Simulation summary

crystal	symmetry	system	method	remark	result
NW	Pm-3m	C_{i} diffusion, on the way C takes a site of N and pushes that atom out, at the highest saddle for diffusion in three dimensions, C next to 1 N	r²SCAN	-	QTAIM atomic charge q(C) -0.33 e; QTAIM atomic basin volume of C 6.7 Å^3
monoclinic HfO2	P21/c	Nb on Hf's site next to Si on Hf's site, net spin 2 μB at charge -1 and 1 μB at charge -2, in a metastable form at charge -2	DD-r2SCAN + one-dimensional multiphonon theory with HSE06 coupling	from an extrapolated curve; such values missed their lab check badly, and real capture can be far faster	electron trapping cross-section at 300 K, direct multiphonon mechanism, trap charge -1 before capture 2.9e-16 cm²
clean Mo(110) surface	-	C atom (bonded to 2 H and 2 C) of intact adsorbed Si(nPr)(OMe)3, coverage = 0.65/nm2	r2SCAN ΔSCF on r2SCAN+rVV10 geometries	not checked against measurements; at best metastable, as a reacted form is lower	initial-state part of the C 1s shift (relative to C bonded to 2 H and 2 C in gaseous Si(nPr)(OMe)3, after adding the adsorbate-free surface's work function) 1.95 eV
hafnium on the gallium site near the interface of a-HfO2 on a-InGa3Zn2O8	-	at a depth of 6.2 Å in amorphous InGa3Zn2O8 from interface 1, 5-fold coordinated by O	HSE	one site in one model; shallow levels aren't counted	lowest-formation-energy charge state across the whole amorphous InGa3Zn2O8 band gap 1 e
a-InGaZnO4 model prepared by cooling at 270 K/ps	-	O atom (neighbours In at 2.03 Å (which has 5 O), In at 2.04 Å (5 O), In at 2.36 Å (6 O); 3.99 Å from the defect) at an O vacancy (charge 0; the missing O was bonded to 1 In, 1 Ga and 2 Zn; nearest metals In at 1.6 Å, Zn at 1.8 Å, Ga at 2.3 Å, Zn at 2.8 Å and Ga at 3.4 Å), 1 eV broadening, energies calibrated against the measured ZnO peak	r2SCAN with half a core hole	such values missed their lab check; a learned potential made the glass	photon energy at which the O K-edge absorption cross section first reaches 0.25 Mb 530.82 eV; centroid energy of the O K-edge absorption spectrum between 528 and 548 eV 538.45 eV; 1st peak energy in O K-XANES (of 4 peaks) 532.7 eV; energy of the 2nd of 4 maxima in the oxygen K-edge X-ray absorption spectrum 535.4 eV; E_peak (O K-edge absorption, peak 3 of 4) 537.5 eV; energy position of peak 4 of 4 in the O K-edge X-ray absorption near-edge structure 543.8 eV
AlCTa2	P63/mmc	tin diffusing by the vacancy mechanism, substitutional on the Al site, paired with V_Al	r²SCAN	this method missed its lab check; diffusion in real samples may be far faster	Q with thermal equilibrium vacancies (relative to bulk Al) 3.27 eV
Si(100)-(2×1), with one NH2 and one H on each dimer, and every NH2 on the same side of the row	-	band of the Hf-N stretch of N bonded to two C and Hf (mixed with the motion of the slab's own bonds; the lower in wavenumber of 2 such; one mode per cell) at the reacting site after the step N-H* + Hf(NEtMe)4 → N-Hf(NEtMe)3* + HNEtMe, 1.2 nm² cell	GGA-PBEsol	not checked against measurements; the product may have lower forms; less sure, as it couples to atoms that were held; rough, from few k-points	in-plane IR intensity per cell (x + y) 5.4 km/mol
clean GaN(10-10)	-	reaction SiH2Cl2(g) → SiH2Cl* + Cl* (dissociative adsorption; SiH2Cl goes to the Ga atom and Cl to the N atom) at two top atoms that face each other across a trough (bare Ga and bare N), 1.32 nm² cell	transition-state theory on r2SCAN+rVV10	this method missed its lab check on barriers; a lower path may exist	log10 of the reaction rate per free site in s⁻¹ from the gas at 1 Torr and 700 °C -9.3; log10 of the reaction rate per free site in s⁻¹ from the gas at 1 Torr and 900 °C -7.4; log10 of the reaction rate per free site in s⁻¹ from the gas at 1 Torr and 1100 °C -6.0; log10 of the rate constant in s⁻¹ from the adsorbed state at 700 °C -1.8; log10 of the rate constant in s⁻¹ from the adsorbed state at 900 °C 0.6; log10 of the rate constant in s⁻¹ from the adsorbed state at 1100 °C 2.3
AlOs	Pm-3m	platinum diffusing by the vacancy mechanism, substitutional on the Al site, paired with V_Al	r²SCAN	this method missed its lab check; a lower, disordered structure isn't counted; an upper bound	Ea for diffusion at constant cv 3.68 eV
perovskite BaTiO3:La,Al (3 La_Ba + 3 Al_Ti per 8 f.u.)	-	single SQS, zero stress, space group Cm	r2SCAN+rVV10	not checked against measurements	average Ba bond length 2.802 Å; shortest Ba bond length 2.724 Å; effective coordination number of Ba 11.9; max. Ba displacement from ideal site 0.07 Å; average La bond length 2.692 Å; shortest La bond length 2.535 Å
gaseous TiH4	-	-	ωB97X-D3(BJ)	-	magnitude of the dipole moment 0.00 D
(0001) surface of β-Si3N4 with NH2 and NH coverages of 6.0 and 6.0 nm⁻²	-	C atom (in a molecule with no bond to the surface; bonded to 2 H, C and Si) of intact adsorbed (3-aminopropyl)triethoxysilane, coverage = 0.67/nm2	r2SCAN ΔSCF on r2SCAN+rVV10 geometries	its lab check passed, but had no case like this	EB(C 1s) (adsorbate-free surface E_vac = 0, calibrated to one experimental line) 288.78 eV
the reaction SiH3SiH* → SiH3* + SiH* on Si-terminated HfSi(210) (axes b < c < a)	-	-	harmonic transition-state theory on r2SCAN+rVV10//rev-vdW-DF2	the same calculation in rev-vdW-DF2 missed its lab check on barriers	log10(k_rev/s⁻¹) at 300 °C, per site at unit coverages 8.2
the reaction CoH(PF3)4* → CoH(PF3)3* + PF3* on Co/Si-terminated CoSi(100) precovered with 10.2 H per nm²	-	1.56 nm² cell	RPBE//rev-vdW-DF2	only an estimate, as no saddle converged	apparent activation energy relative to the gas-phase reactant 3.70 eV
N diffusion along the coincidence interface of Cu(111) with N-terminated TiN(111)	-	4:3 lattice match, 30° rotation, strains of -2.4% and -2.4% in TiN	r²SCAN	this method missed its lab check; an idealized interface	activation energy Q for diffusion parallel to [-101], incl. any defect formation 1.02 eV; activation energy Q for diffusion parallel to [1-21], incl. any defect formation 1.02 eV; activation energy in the easiest direction minus the bulk value -0.06 eV; segregation-corrected activation energy difference, Qgb + E_seg − Q_bulk (easiest direction) -0.10 eV
AsGa	F-43m	As-site Ge at a perfect 60° dislocation with As core, Burgers vector 1/2⟨110⟩, line along ⟨110⟩, glide plane (111), core structure: glide set, with a 5/7 ring and a single period, one defect per 16.0 Å of line	HSE06 on r2SCAN geometries	the same calculation in r2SCAN missed its lab check in Si; includes the potential of a charged line, which depends on the cell	Eb to the dislocation (Eb > 0 attractive), EF at midgap, q_core = +1, q_bulk = -1 0.76 eV; binding energy to the dislocation in charge state -1 (positive = attractive) 0.25 eV
protonolysis reaction SiH2FN(CH3)2(g) + HF(g) → SiHF2N(CH3)2(g) + H2(g)	-	-	ωB97M-V//ωB97X-D3(BJ)	-	enthalpy change from reactants to products at 298 K -145.9 kJ mol⁻¹; Gibbs free energy of the products relative to the reactants at 100 °C and 1 bar -139.2 kJ mol⁻¹; Gibbs free energy of the products relative to the reactants at 200 °C and 1 bar -137.5 kJ mol⁻¹; Gibbs free energy of the products relative to the reactants at 300 °C and 1 bar -136.1 kJ mol⁻¹; Gibbs free energy of the products relative to the reactants at 400 °C and 1 bar -134.7 kJ mol⁻¹
reaction Ir(C2H4)2(acac)* → Ir(C2H4)2* + acac* on Ir(111) precovered with 5.6 CO per nm²	-	1.61 nm² cell, acac: acetylacetonate	harmonic transition-state theory on optB88-vdW//rev-vdW-DF2	the same calculation in rev-vdW-DF2 missed its lab check on clean surfaces' barriers; DFT didn't follow the whole path; may be too fast, as any rise to the separated fragments isn't counted	base-10 logarithm of the forward reaction rate constant in s⁻¹ at 200 °C 6.1; base-10 logarithm of the forward reaction rate constant in s⁻¹ at 300 °C 7.3; base-10 logarithm of the forward reaction rate constant in s⁻¹ at 400 °C 8.2; log10 of the reactive uptake coefficient at 300 °C, excluding site blocking by the layer 0.0
bilayer of GaSe-type In2SSe (S-In-In-Se from the bottom) sliding from AbbA BaaB to AbbA CbbC stacking	-	stacking notation starts at the bottom, capitals mark anions	DFT-LDA	not checked against measurements	peak interlayer shear stress (out of AbbA CbbC stacking) 409 MPa
Ni2Si	Pnma	lanthanum diffusing by the vacancy mechanism, Ni-site species + V_Ni pair, cell setting b < a < c, chemical-potential range cut off by elemental precipitation or spontaneous vacancies, stability against other compounds not imposed	r²SCAN	this method missed its lab check; the whole cell distorts, so it may depend on the cell's size; diffusion in real samples may be far faster	Ni-rich activation energy for diffusion via equilibrium vacancies 1.74 eV; Si-rich activation energy for diffusion via equilibrium vacancies 0.95 eV
rutile GeO2	P42/mnm	Hg on Ge's site, net spin 2 μB at charge 0 and 1 μB at charge -1	HISS + one-dimensional multiphonon theory with HSE06 coupling	from an extrapolated curve; such values missed their lab check badly, and real capture can be far faster	electron trapping cross-section at 300 K, direct multiphonon mechanism, trap charge 0 before capture 3.9e-24 cm²
second transition state in the aqueous oxidation of the Si-H bond of Si(OH)3-H by H2O2 with HF	-	3 further explicit waters, etchant at 1 mol/L, its parts already together, multistep oxidation; at this point: H-O forms, Si-H breaks, O-O breaks and H transfer	ωB97M-V/SMD//B3LYP-D4	-	Si(central)–H(leaving) Wiberg index 0.54; IAO atomic charge at the Si centre 1.72 e; charge of the departing H atom in the intrinsic atomic orbital basis -0.20 e
H at an interstitial site in amorphous In-Si-Zn oxide (In:Si:Zn = 3:1:2 at. ratio)	-	-	DD-PBE0 + transition-state theory with r2SCAN prefactors	a learned potential made the glass; the activation energy is too high, to judge by measurements on In-Ga-Zn oxides	σ(Ea) of the defect diffusivity across samples, q = +1, T = 100–400 °C 0.10 eV
wurtzite-type Al0.75Sc0.25N containing O at 6.25% of anion sites and charge-balancing cation vacancies at 2.08% of cation sites	-	Al35Sc12N45O3 SQS (one configuration), (0001) film strained biaxially by +1%, homogeneous +P to -P or reverse switching through the layered hexagonal structure	DFT-LDA	-	c-axis spontaneous polarization, half the polarization change on switching 106.2 μC/cm2
fluorinated α-Al2O3(0001), with 15.3 bridging F per nm²	-	recoil ejection of O from the surface, kick 25° from the outward normal at a random open azimuth to the O atom, which has 4 O-Al bonds to the surface and lies 2.07 Å below the highest atom, 1.37 nm² cell at 0 K	r2SCAN molecular dynamics	not checked against measurements; it probably has to squeeze past another atom; from the kinematics of one elastic head-on hit from behind, so not a sputtering threshold	minimum incident He ion energy to reach the recoil threshold 31.2 eV; minimum incident Ne ion energy to reach the recoil threshold 20.2 eV; minimum incident Ar ion energy to reach the recoil threshold 24.5 eV; minimum incident Kr ion energy to reach the recoil threshold 37.1 eV; minimum incident Xe ion energy to reach the recoil threshold 51.6 eV; incident e⁻ energy at the onset of ejection by direct momentum transfer 129 keV
IrSi	Pnma	interstitial gold atom	r²SCAN	not checked against measurements; it pushes an atom of Ir off its site	dissolution energy of Au, referenced to bulk Au 2.79 eV
4H-SiC(0001), with one OH on each top Si atom	-	reaction O-H* + TiCl4 → O-TiCl3* + HCl (first ligand exchange), 0.98 nm² cell	r2SCAN+rVV10	on the hexagonally stacked one of this polytype's two terraces	saddle-point distance R(H···Cl) of the bond formed in the reaction 1.67 Å; saddle-point distance R(Ti···O) of the bond formed in the reaction 2.08 Å; TS bond length of the scissile O-H bond 1.11 Å; TS bond length of the scissile Ti-Cl bond 2.91 Å
wurtzite OZn	-	sodium-for-zinc substitution complexed with a silver-for-zinc substitution, charge -1, spin 1/2, about Cs symmetry, nucleus: O with 3 Zn at 1.93 to 1.97 Å and 1 Ag at 2.12 Å, 2.12 Å from the atom with the most spin	DD-PBE0 on HSE06 geometries	sensitive to the k-mesh	a_iso(¹⁷O) -9.32 MHz; uniaxial hyperfine constant b of the oxygen-17 nucleus (A∥ = a + 2b) -12.5 MHz; e²qQ/h for ¹⁷O -0.90 MHz; spin-up minus spin-down electron count in the atom's Voronoi cell 0.070 electrons
TiAlN2	I41/amd	C trapped at a vacancy of Al, C next to 1 N, host N displaced off the lattice sites, including the vacancy's formation, C taken from diamond, removed Al referred to the pure element	r2SCAN+rVV10 on rescaled r2SCAN geometries	not checked against measurements; a site further from the vacancy may bind it more	heat of solution without zero-point correction 5.88 eV
the reaction Rh(CH2CHCHCH2)(Cp)* → Rh(CH2CHCHCH2)* + (Cp)* on Rh(211) precovered with 1.7 (Cp) per nm²	-	1.78 nm² cell	RPBE//rev-vdW-DF2	the layer rearranges into a higher form than its reference, and a lower one may exist; the search may have missed a lower arrangement of the layer; the reactant is unbound in this method, so this means little	energy barrier for the surface reaction from the adsorbed initial state 0.15 eV
MoC	P-6m2	Au migration by the vacancy mechanism, on C's site, paired with a vacancy of C	PBEsol on r2SCAN geometries	the same calculation in r2SCAN missed its lab check; an upper bound	Ea for diffusion at constant cv 2.18 eV
amorphous 1:2:1 indium-gallium-zinc oxide	-	In atom (bonded to 6 O; to 5 O without the defect; 3.86 Å from the defect) at an O vacancy holding one H (charge +1; as H on metal; the missing O was bonded to 1 In and 2 Zn; nearest metals Zn at 1.9 Å, In at 1.9 Å, Zn at 1.9 Å, Ga at 3.5 Å and Ga at 3.7 Å)	r²SCAN	not checked against measurements; a learned potential made the glass; includes a lasting rearrangement of the glass; without the cell's charged background, about 0.2 eV higher per unit of positive charge; with the core hole its sign may differ	In 1s binding energy shift in the initial-state approximation, relative to the In mean in the pristine film 0.69 eV; defect-induced initial-state shift in the In 1s binding energy of the same atom 0.31 eV